First-principles data

compound  space group  theory  cutoff MFP giving half of the total lattice thermal conductivity at 300 K by the BTE with the r2SCAN meta-GGA [nm]  four-phonon (4ph) share of scattering among the phonons responsible for heat transport at 300 K from the Peierls–Boltzmann equation in r2SCAN [%]
tetragonal Li₃B₅O₈(OH)₂  P4₁2₁2, no. 92  r²SCAN  25.4  16.0